PET-OMat-S (machine-learned potential) run on Rb2LiInCl6 (P4/mmm) (remark: without LO-TO splitting) finished: maximum zone-center phonon frequency (no LO-TO splitting) = 313 cm-1
r2SCAN+rVV10 run on NbWS4 (P-6m2) (remark: without LO-TO splitting) finished: maximum zone-center phonon frequency (no LO-TO splitting) = 421 cm-1